First-principles data

Q: What does DFT-r2SCAN give for CoPtNi5 (space group R3m)?
A: The density of states within about 0.2 eV of the Fermi level is 0.972 states/eV per atom, the spin polarisation near the Fermi level is -71.30 % and the largest spin moment on one atom is 2.022 μB.

Task: estimate the v2-sregTM result for Co2Ga2Se5 (space group P-3m1) (at 3 GPa) (remark: doubtful).
Answer: density of states within about 0.2 eV of the Fermi level 0.229 states/eV per atom